First-principles data

According to PET-OMat-S (machine-learned potential), CuPt-ordered Ga2AsSb has a formation energy of -0.2 eV atom⁻¹.

At the optB86b-vdW level, a nanosheet of WSeTe (remark: doubtful: it includes the strain energy of another functional's geometry) shows a formation energy of -0.2 eV atom⁻¹.

At the PBE+D3(BJ) level, Ge4S4Se3Te (P3m1) shows a formation energy of -0.2 eV atom⁻¹.

At the r2SCAN+D3(BJ) level, HfCl4 (P2/c) shows a formation energy of -2.2 eV atom⁻¹. Measurements on it find a formation enthalpy of -237 kcal/mol, or -2.06 eV/atom (298 K).

According to LDA, NaLiTe (No. 129) (remark: doubtful: it includes the strain energy of another functional's geometry) has a formation energy of -1.0 eV atom⁻¹.

According to LDA, CdHgZn2S2Se2 (No. 156) (2 + 2 superlattice) (remark: doubtful: it includes the strain energy of another functional's geometry) has a formation energy of -0.6 eV atom⁻¹.

At the PBE+D3(BJ) level, CdHg2Zn3Se6 (Cm) (remark: doubtful: it includes the strain energy of another functional's geometry) shows a formation energy of -0.5 eV atom⁻¹.

At the AM05 level, TiTaSiGe (Pmm2) shows a formation energy of -0.4 eV atom⁻¹.

According to SevenNet-0 (machine-learned potential), CrN (No. 194) has a formation energy of -0.6 eV atom⁻¹. In experiments on CrN (Fm-3m), the formation enthalpy is -29.8 kcal/mol (298 K).

At the vdW-DF-cx level, Ta2CuAgS4 (No. 156) (2 + 2 superlattice) shows a formation energy of -1.0 eV atom⁻¹.

According to SevenNet-l3i5 (machine-learned potential), MgGeO3 (No. 8) has a formation energy of -1.9 eV atom⁻¹. Measurements on MgGeO3 (phase not stated) find a formation enthalpy of -2.5046 eV/atom (298 K).

At the r²SCAN level, FeCoNi (No. 107) (remark: doubtful: it includes the strain energy of another functional's geometry) shows a formation energy of 0.0 eV atom⁻¹.

According to PBE+D3(BJ), a sheet of Ga2SeS has a formation energy of -0.6 eV atom⁻¹.

According to AM05, TaInSeS (Pmm2) (3 + 3 superlattice) has a formation energy of -0.8 eV atom⁻¹.

At the SevenNet-l3i5+D3(BJ) (machine-learned potential) level, a nanosheet of Bi2Te3 shows a formation energy of -0.2 eV atom⁻¹.

At the PBE+D3(BJ) level, TaWSe2S2 (No. 187) (2 + 2 superlattice) shows a formation energy of -0.9 eV atom⁻¹.

According to PBE, TiGe (No. 216) has a formation energy of 0.4 eV atom⁻¹.

According to MACE-MPA-0+D3(BJ) (machine-learned potential), a sheet of BiSbSTe2 has a formation energy of -0.2 eV atom⁻¹.

According to PBE, Sc2InGaAl2N6 (P4mm) (1 + 1 superlattice) (remark: doubtful: it includes the strain energy of another functional's geometry) has a formation energy of -0.9 eV atom⁻¹.

At the PET-OMat-S+D3(BJ) (machine-learned potential) level, a nanosheet of Cd2AsI shows a formation energy of -0.2 eV atom⁻¹.

According to SevenNet-0 (machine-learned potential), InAlNSb (No. 156) has a formation energy of 0.0 eV atom⁻¹.

According to PBE, W2TiRuIr4 (No. 25) (1 + 1 superlattice) (remark: doubtful: it includes the strain energy of another functional's geometry) has a formation energy of -0.4 eV atom⁻¹.

At the WC level, MnCoRu2O6 (No. 146) (1 + 1 superlattice) (remark: not the ground state) shows a formation energy of -1.2 eV atom⁻¹.

At the MACE-MPA-0 (machine-learned potential) level, Co3N (No. 182) shows a formation energy of 0.0 eV atom⁻¹.